| compound | method | remark | E_a for hopping on the upper terrace [eV] | activation energy for adatom hopping along the foot of the step [eV] | hopping barrier for interlayer transport down the step, measured from the upper-edge site [eV] | Ehrlich-Schwoebel (ES) barrier, hopping mechanism, as descent saddle minus terrace saddle [eV] | downhill exchange barrier at the step, from the upper edge [eV] | ES barrier for descent by exchange, E_saddle(step) − E_saddle(terrace) [eV] |
|---|---|---|---|---|---|---|---|---|
| Al/Al(111), single adatom at a B-type step with alternating Al and Ge edge atoms | DFT (PBEsol) | the same calculation in r2SCAN+rVV10 missed its lab check on barriers; the adatom is metastable, as it's lower once it enters or rearranges the surface; the added element's arrangement is assumed | 0.036 | 0.295 | 0.113 | 0.199 | 0.005 | 0.091 |
| stepped Au(100) surface with a single Fe adatom at a close-packed step | DFT (PBEsol) | the same calculation in r2SCAN+rVV10 missed its lab check on barriers | 1.104 | 0.660 | 1.332 | 0.276 | 0.311 | -0.746 |
| single Al adatom at a type-A step edge (square microfacet) of Ti(0001) | DFT (PBEsol) | the same calculation in r2SCAN+rVV10 missed its lab check on barriers | 0.115 | 0.360 | 1.130 | 0.965 | 0.252 | 0.087 |
| a single Pt adatom at an A step (with a square microfacet) of Rh(111) | DFT (PBEsol) | the same calculation in r2SCAN+rVV10 missed its lab check on barriers | 0.185 | 0.710 | 0.587 | 0.337 | 0.488 | 0.238 |